crystal; symmetry; system; method; average DOS within approximately ±0.4 eV of the Fermi level [states/eV per atom]
TaNb2Si2; P4/mbm; -; rSCAN; 0.521
Mg3PdAl3Ge2; #189; As atom occupying a Ge lattice site (AsGe), 8.33% As doping; HLE17; 0.237
Pd5Pt7Al4; #38; -; DFT (LDA); 0.575
FeAl6Si2; P-62m; Ge substituting for Si, 1 in 6; r2SCAN+SOC; 0.344
Si4CGe3; #25; Bi atom occupying a Si lattice site (BiSi) (site 8 of 8), 6.25% Bi doping; GFN1-xTB (tight binding); 0.143
SrScPd2Al; #119; Ga atom occupying an Al lattice site (GaAl), 1 of 5 replaced; DFT-HSE06; 0.554
CuSn2Sb3; #9; Ge atom occupying a Sn lattice site (GeSn) (site 2 of 2), 1 of 12 replaced; r2SCAN+SOC; 0.127
Sc5Ni2Sn; #69; -; DFT-r2SCAN; 1.082